First-principles data

Formula & Functional & Remark & d$_{min}$(adatom–S) at the saddle point of the lowest-energy hopping path [Å] & h$_{TS}$ of the easiest hop (zero at the clean surface's outermost atom) [Å] & Bader charge at the saddle point of the lowest-barrier hop [e] & Magnitude of the adatom's Hirshfeld magnetic moment (spin only) at the easiest hop's transition state [Bohr magnetons] \\
\hline
a single Sn adatom on monolayer MoS2 & r²SCAN+rVV10 & functionals disagree on its spin & 2.68 & 2.21 & 0.61 & 0.91 \\
single cobalt adatom on the (0001) surface of ruthenium with quarter-monolayer sulfur coverage & r²SCAN+rVV10 & the added element's arrangement is assumed & 2.21 & 0.29 & 0.48 & 2.08 \\